Computed values

C2/m CuAl(11-2) on Fm-3m ZrO2(110) | r2SCAN+rVV10 with HSE06 band edges (remark: this method failed a lab check: a barrier's change between two metals on one substrate) | n-type SBH: 0.357 eV | p-type SBH: 4.64 eV
P-6m2 WN(10-12) on Cmc21 SrBi2Ta2O9(100) | r2SCAN+rVV10 with HSE06 band edges (remark: this method failed a lab check: a barrier's change between two metals on one substrate) | n-type SBH: 1.29 eV | p-type SBH: 2.44 eV
TaSb₂(001) on cubic GaN(110) | r2SCAN+rVV10 with HSE06 band edges (remark: this method failed a lab check: a barrier's change between two metals on one substrate) | n-type SBH: 0.576 eV | p-type SBH: 2.43 eV
BaSi₆ contact to SiGe(110) | r2SCAN with HSE06 band edges | n-type SBH: 0.599 eV | p-type SBH: 0.436 eV
Pd(100) on hexagonal GaN(10-10) | r2SCAN+rVV10 with HSE06 band edges (remark: this method failed a lab check: a barrier's change between two metals on one substrate) | n-type SBH: 1.72 eV | p-type SBH: 1.48 eV [expt.: Pd on GaN: Schottky barrier for electrons 0.9 eV (film, Si-doped, MBE, ex situ contact, ideality factor 1.9), Schottky barrier for holes 1.5 eV (chemically cleaned, air-exposed surface, SXPS)]
PdSi(111) on ZrS₂(0001) | r2SCAN+rVV10 with HSE06 band edges (remark: this method failed a lab check: a barrier's change between two metals on one substrate) | n-type SBH: 0.287 eV | p-type SBH: 1.38 eV
TaN(10-10) (P-6m2) on monoclinic Al₂O₃(100), lattice match 2 | r2SCAN+rVV10 with HSE06 band edges (remark: this method failed a lab check: a barrier's change between two metals on one substrate) | n-type SBH: 3.56 eV | p-type SBH: 3.08 eV
Ca(100) on Ag₂ZnSnS₄(001) | r2SCAN+rVV10 with HSE06 band edges (remark: this method failed a lab check: a barrier's change between two metals on one substrate) | n-type SBH: -0.388 eV | p-type SBH: 1.71 eV
Au(110) on RbYS₂(10-14) | r2SCAN+rVV10 with HSE06 band edges (remark: this method failed a lab check: a barrier's change between two metals on one substrate) | n-type SBH: 1.02 eV | p-type SBH: 2.20 eV
Be(0001) on PtS₂(0001) | r2SCAN+rVV10 with HSE06 band edges (remark: this method failed a lab check: a barrier's change between two metals on one substrate) | n-type SBH: 0.674 eV | p-type SBH: 0.526 eV
Fm-3m Ca(110) on Pnma Ca3SiO(100) | r2SCAN+rVV10 with HSE06 band edges (remark: this method failed a lab check: a barrier's change between two metals on one substrate) | n-type SBH: 0.238 eV | p-type SBH: 0.315 eV
Ag(111)–ZrNCl monolayer interface | r2SCAN+rVV10 with HSE06 band edges (remark: this method failed a lab check: a barrier's change between two contacts, against spectra) | n-type SBH: 0.156 eV | p-type SBH: 2.73 eV
Ag(100)–MoSe₂ monolayer interface | r2SCAN+rVV10 with HSE06 band edges (remark: this method failed a lab check: a barrier's change between two contacts, against spectra) | n-type SBH: 0.521 eV | p-type SBH: 1.28 eV
As(0001) on AlP(110) | r2SCAN+rVV10 with HSE06 band edges (remark: this method failed a lab check: a barrier's change between two metals on one substrate) | n-type SBH: 0.701 eV | p-type SBH: 1.56 eV
Fm-3m Pt(100) on I4/mmm Sr2ZnN2(001) | r2SCAN+rVV10 with HSE06 band edges (remark: this method failed a lab check: a barrier's change between two metals on one substrate) | n-type SBH: 0.712 eV | p-type SBH: 0.909 eV
CoAl(110) on K₃P(10-10) | r2SCAN+rVV10 with HSE06 band edges (remark: this method failed a lab check: a barrier's change between two metals on one substrate) | n-type SBH: 0.473 eV | p-type SBH: 0.400 eV